| Compound | Case | Method | Remark | Result |
|---|---|---|---|---|
| transition state of the gas-phase ligand exchange Ir(acac)(CO)2 + SiCl4 → IrCl(CO)2 + SiCl3OC(CH3)(CHC(CH3)(O)) | singlet path, step 1 of 2; acac: acetylacetonate | ωB97X-D3(BJ) | - | magnitude of the imaginary frequency 54 cm-1; total Hirshfeld charge on the first reactant's atoms 0.18 e |
| the transition state of the gas-phase abstraction Ru(dmpd)2 + OH → Ru(CH3C(CH2)CHC(CH2)CH2)(dmpd) + H2O | doublet path; dmpd: 2,4-dimethylpentadienyl | ωB97X-D3(BJ) | - | magnitude of the imaginary frequency 1374 cm-1; Ru-O distance (additional bond between the two reactants) 2.12 Å; Ru-O Mayer bond order (additional bond between the two reactants) 0.51; total Hirshfeld charge on the first reactant's atoms 0.20 e; net spin population on the first reactant's atoms 0.98 |
| transition state of the gas-phase oxidative addition RhCp + SiH2Cl2 → Rh(SiH2Cl)CpCl | singlet channel, step 2 out of 2 | ωB97X-D3(BJ) | - | magnitude of the imaginary frequency 139 cm-1; Rh-Cl distance (additional bond between the two reactants) 2.47 Å; Rh-Cl Mayer bond order (additional bond between the two reactants) 0.42; total Hirshfeld charge on the first reactant's atoms 0.19 e |
| gas-phase transition state leading from Al(CH3)3 + SiH3OH to Al(OSiH3)(CH3)2 + CH4 | singlet path; second reactant: a molecular model of a lone silanol, in its smallest model; surface modeled: silica | ωB97X-D3(BJ) | - | magnitude of the imaginary frequency 1102 cm-1; Al-H distance (additional bond between the two reactants) 1.82 Å; Al-H Mayer bond order (additional bond between the two reactants) 0.13; total Hirshfeld charge on the first reactant's atoms -0.02 e |
| activated complex through which Ta(CH3)3Cl2 and Si2H6 exchange ligands in the gas phase to form TaH(CH3)3Cl and SiH3SiH2Cl | singlet-state reaction | ωB97X-D3(BJ) | - | magnitude of the imaginary frequency 138 cm-1; Ta-Si distance (additional bond between the two reactants) 3.24 Å; Ta-Si Mayer bond order (additional bond between the two reactants) 0.18; total Hirshfeld charge on the first reactant's atoms 0.06 e |
| activated complex through which Rh(CH2CHCH2)3 and AlCl3 exchange ligands in the gas phase to form Rh(CH2CHCH2)2Cl and Al(CH2CHCH2)Cl2 | singlet channel, step 1 out of 2 | ωB97X-D3(BJ) | - | magnitude of the imaginary frequency 53 cm-1; total Hirshfeld charge on the first reactant's atoms 0.44 e |
| activated complex through which Al(C2H5)3 and SiH2Cl2 exchange ligands in the gas phase to form Al(C2H5)2Cl and SiH2ClCH2CH3 | singlet-state reaction | ωB97X-D3(BJ) | - | magnitude of the imaginary frequency 120 cm-1; Al-Si distance (additional bond between the two reactants) 2.77 Å; Al-Si Mayer bond order (additional bond between the two reactants) 0.15; total Hirshfeld charge on the first reactant's atoms 0.10 e |
| transition state of the gas-phase abstraction Co(tmeda)Cl2 + H → Co(CH3N(CH3)CH2CHN(CH3)CH3)Cl2 + H2 | triplet path; tmeda: tetramethylethylenediamine | ωB97X-D3(BJ) | spin-contaminated | magnitude of the imaginary frequency 1076 cm-1; Co-H distance (additional bond between the two reactants) 1.74 Å; Co-H Mayer bond order (additional bond between the two reactants) 0.38; total Hirshfeld charge on the first reactant's atoms 0.01 e; net spin population on the first reactant's atoms 2.16 |
| activated complex through which Si(CH3)4 and Zn(C2H5)2 exchange ligands in the gas phase to form Si(CH2CH3)(CH3)3 and Zn(C2H5)(CH3) | singlet-state reaction | ωB97X-D3(BJ) | - | magnitude of the imaginary frequency 253 cm-1; Si-Zn distance (additional bond between the two reactants) 2.48 Å; Si-Zn Mayer bond order (additional bond between the two reactants) 0.27; total Hirshfeld charge on the first reactant's atoms -0.09 e |
| the transition state of the gas-phase ligand exchange MoO2I2 + SiH3N(CH3)2 → MoO2(N(CH3)2)I + SiH3I | singlet path | ωB97X-D3(BJ) | - | magnitude of the imaginary frequency 92 cm-1; total Hirshfeld charge on the first reactant's atoms 0.00 e |
| transition state of the gas-phase oxygen transfer Rh(acac)(CO) + N2O → RhO(acac)(CO) + N2 | singlet path; acac: acetylacetonate | ωB97X-D3(BJ) | spin-contaminated | magnitude of the imaginary frequency 770 cm-1; Rh-N distance (additional bond between the two reactants) 2.87 Å; Rh-N Mayer bond order (additional bond between the two reactants) 0.12; total Hirshfeld charge on the first reactant's atoms 0.21 e; magnitude of the net spin population on the first reactant's atoms 0.56 |
| the transition state of the gas-phase protolysis SiH2I2 + CH3OH → SiHI2OCH3 + H2 | singlet path | ωB97X-D3(BJ) | - | magnitude of the imaginary frequency 1350 cm-1; Si-H distance (additional bond between the two reactants) 1.88 Å; Si-H Mayer bond order (additional bond between the two reactants) 0.18; total Hirshfeld charge on the first reactant's atoms -0.16 e |
| transition state of the gas-phase oxidative addition RhCp(CO) + CH3CH2I → Rh(C2H5)CpI(CO) | singlet-state reaction | ωB97X-D3(BJ) | - | magnitude of the imaginary frequency 398 cm-1; total Hirshfeld charge on the first reactant's atoms -0.04 e |
| transition state of the gas-phase oxidative addition Rh(C2H4)2(acac) + NH3 → RhH(C2H4)2(acac)(NH2) | singlet path; acac: acetylacetonate | ωB97X-D3(BJ) | - | magnitude of the imaginary frequency 1157 cm-1; total Hirshfeld charge on the first reactant's atoms 0.12 e |
| transition state of the gas-phase protolysis MoOF4 + HN(CH3)2 → MoO(N(CH3)2)F3 + HF | singlet-state reaction | ωB97X-D3(BJ) | - | magnitude of the imaginary frequency 194 cm-1; total Hirshfeld charge on the first reactant's atoms -0.09 e |
| transition structure for RuH(CH2CHCH2)2(SiHCl2) formation from Ru(CH2CHCH2)2 and SiH2Cl2 by gas-phase oxidative addition | singlet channel, step 2 out of 2 | ωB97X-D3(BJ) | - | magnitude of the imaginary frequency 65 cm-1; Ru-Cl distance (additional bond between the two reactants) 3.01 Å; Ru-Cl Mayer bond order (additional bond between the two reactants) 0.18; C-Si distance (additional bond between the two reactants) 2.77 Å; C-Si Mayer bond order (additional bond between the two reactants) 0.15; total Hirshfeld charge on the first reactant's atoms 0.19 e |
| activated complex through which Pt(CH2CHCH2)2 and AlCl3 exchange ligands in the gas phase to form Pt(CH2CHCH2)Cl and Al(CH2CHCH2)Cl2 | singlet channel, step 1 out of 2 | ωB97X-D3(BJ) | - | magnitude of the imaginary frequency 156 cm-1; total Hirshfeld charge on the first reactant's atoms 0.42 e |
| saddle point for gas-phase formation of Zr(SiH2F)F3 from ZrF4 and SiH2 by insertion | singlet channel, step 2 out of 2 | ωB97X-D3(BJ) | - | magnitude of the imaginary frequency 100 cm-1; total Hirshfeld charge on the first reactant's atoms -0.10 e |
| transition state of the gas-phase reaction Hf(CH3)2Cp2 + SiF(OH)(OSiH3)2 → Hf(OSiF(OSiH3)2)(CH3)2Cp + CpH | singlet path; second reactant: a molecular model of a silanol beside a fluoride; surface modeled: silica | ωB97X-D3(BJ) | - | magnitude of the imaginary frequency 1224 cm-1; total Hirshfeld charge on the first reactant's atoms 0.09 e |
| transition structure for Pt(CH3)2(NH2)2 formation from Pt(CH3)2 and N2H4 by gas-phase oxidative addition | singlet channel, step 2 out of 2 | ωB97X-D3(BJ) | spin-contaminated | magnitude of the imaginary frequency 552 cm-1; total Hirshfeld charge on the first reactant's atoms -0.07 e; magnitude of the net spin population on the first reactant's atoms 0.40 |
| transition state of the gas-phase oxidative addition Ir(C2H4)Cp + CH3OH → IrH(C2H4)(CH3O)Cp | singlet-state reaction | ωB97X-D3(BJ) | - | magnitude of the imaginary frequency 1265 cm-1; total Hirshfeld charge on the first reactant's atoms 0.10 e |
| the transition state of the gas-phase reaction NH3 + cyclo[OSiH2OSiH2OSiH2OSiH2] → NH2SiH2OSiH2OSiH2OSiH2OH | singlet path; second reactant: a molecular model of a siloxane ring of four Si; surface modeled: silica | ωB97X-D3(BJ) | - | magnitude of the imaginary frequency 249 cm-1; total Hirshfeld charge on the first reactant's atoms 0.33 e |
| the transition state of the gas-phase ligand exchange Pt(MeCp)(CH3)3 + Al(CH3)2Cl → Pt(MeCp)(CH3)2Cl + Al(CH3)3 | singlet path, step 1 of 2 | ωB97X-D3(BJ) | - | magnitude of the imaginary frequency 97 cm-1; total Hirshfeld charge on the first reactant's atoms 0.15 e |
| transition state of the gas-phase oxidative addition Ir(C2H4)Cp + NH3 → IrH(C2H4)(NH2)Cp | singlet-state reaction | ωB97X-D3(BJ) | - | magnitude of the imaginary frequency 1223 cm-1; total Hirshfeld charge on the first reactant's atoms 0.05 e |
| transition structure for MoHClI4 formation from MoI4 and HCl by gas-phase oxidative addition | singlet-state reaction | ωB97X-D3(BJ) | - | magnitude of the imaginary frequency 590 cm-1; total Hirshfeld charge on the first reactant's atoms 0.14 e |
| the transition state of the gas-phase ligand exchange Mo(CH2CHCH2)Cp(CO)2 + SiH2Cl2 → MoCpCl(CO)2 + SiH2ClCH2CHCH2 | singlet path | ωB97X-D3(BJ) | - | magnitude of the imaginary frequency 127 cm-1; C-Cl distance (additional bond between the two reactants) 2.55 Å; C-Cl Mayer bond order (additional bond between the two reactants) 0.19; total Hirshfeld charge on the first reactant's atoms 0.42 e |
| transition state for the gas-phase abstraction reaction NiCl2 + CH3 → NiCl + CH3Cl | doublet path, step 1 of 2 | ωB97X-D3(BJ) | - | magnitude of the imaginary frequency 402 cm-1; Ni-C distance (additional bond between the two reactants) 2.18 Å; Ni-C Mayer bond order (additional bond between the two reactants) 0.45; total Hirshfeld charge on the first reactant's atoms -0.21 e; net spin population on the first reactant's atoms 1.09 |
| gas-phase transition structure for abstraction by H from ScCl3, forming ScCl2 and HCl | on the doublet surface | ωB97X-D3(BJ) | - | magnitude of the imaginary frequency 250 cm-1; Sc-H distance (additional bond between the two reactants) 2.45 Å; Sc-H Mayer bond order (additional bond between the two reactants) 0.14; total Hirshfeld charge on the first reactant's atoms -0.15 e; net spin population on the first reactant's atoms 0.95 |
| transition state of the gas-phase addition Nb((CH3)3CN)(N(CH3)2)3 + H2O → Nb((CH3)3CNH)(N(CH3)2)3(OH) | singlet-state reaction | ωB97X-D3(BJ) | - | magnitude of the imaginary frequency 1369 cm-1; Nb-H distance (additional bond between the two reactants) 2.14 Å; Nb-H Mayer bond order (additional bond between the two reactants) 0.15; total Hirshfeld charge on the first reactant's atoms 0.15 e |
| transition state of the gas-phase reaction HfCpCl3 + Si(OH)(OSiH3)3 → HfCp(OH)Cl2 + SiCl(OSiH3)3 | singlet path; second reactant: a molecular model of a lone silanol; surface modeled: silica | ωB97X-D3(BJ) | another of the model's groups binds in the highest saddle, which may lie too low | magnitude of the imaginary frequency 302 cm-1; Hf-O distance (additional bond between the two reactants) 2.29 Å; Hf-O Mayer bond order (additional bond between the two reactants) 0.33; total Hirshfeld charge on the first reactant's atoms 0.08 e |
| activated complex through which Al(CH3)2Cl and SiH2Cl2 exchange ligands in the gas phase to form AlH(CH3)Cl and SiHCl2CH3 | singlet-state reaction | ωB97X-D3(BJ) | - | magnitude of the imaginary frequency 164 cm-1; Al-Si distance (additional bond between the two reactants) 2.58 Å; Al-Si Mayer bond order (additional bond between the two reactants) 0.30; total Hirshfeld charge on the first reactant's atoms 0.06 e |
| transition state for the gas-phase protolysis reaction NbI5 + N2H4 → Nb(NH2NH)I4 + HI | singlet channel, step 2 out of 2 | ωB97X-D3(BJ) | - | magnitude of the imaginary frequency 236 cm-1; total Hirshfeld charge on the first reactant's atoms -0.17 e |